Computed values

GaN:Ca,Hf (16.7 and 16.7 cat%, respectively), layered hexagonal structure with the layers fixed flat, clamped to the wurtzite phase's (0001) plane at -2% biaxial strain, one quasi-random Ga32Ca8Hf8N48 cell by DFT-LDA (remark: not checked against measurements) → relative energy with respect to the wurtzite film 411.0 meV per formula unit
layered-hexagonal Al0.75Sc0.25N (constrained flat) with O at a 6.25% anion-site fraction and cation vacancies at a 2.08% cation-site fraction for charge balance, clamped to the wurtzite phase's (0001) plane at +1% biaxial strain, one quasi-random Al35Sc12N45O3 cell by GGA-PBEsol (remark: not checked against measurements) → relative energy with respect to the wurtzite film 180.9 meV per formula unit
AlN:Zn,Hf (8.33 and 8.33 cat%, respectively), layered hexagonal structure with the layers fixed flat, clamped to the wurtzite phase's (0001) plane at -3% biaxial strain, one quasi-random Al40Zn4Hf4N48 cell by HSE06 on r2SCAN+rVV10 geometries (remark: not checked against measurements) → relative energy with respect to the wurtzite film 586.5 meV per formula unit
GaN in the flat-layer P6_3/mmc-type hexagonal structure (planarity imposed), 33.3% of cation sites occupied by Lu, clamped to the wurtzite phase's (0001) plane at +3% biaxial strain, one quasi-random Ga32Lu16N48 cell by r²SCAN (remark: not checked against measurements) → relative energy with respect to the wurtzite film 218.5 meV per formula unit
GaN:Zn,Zr (16.7 and 16.7 cat%, respectively), layered hexagonal structure with the layers fixed flat, clamped to the wurtzite phase's (0001) plane at 0% biaxial strain, one quasi-random Ga32Zn8Zr8N48 cell by r2SCAN+rVV10 (remark: not checked against measurements) → relative energy with respect to the wurtzite film 362.7 meV per formula unit
AlN:Mg,Hf (8.33 and 8.33 cat%, respectively), layered hexagonal structure with the layers fixed flat, clamped to the wurtzite phase's (0001) plane at +2% biaxial strain, one quasi-random Al40Mg4Hf4N48 cell by r²SCAN (remark: not checked against measurements) → relative energy with respect to the wurtzite film 199.4 meV per formula unit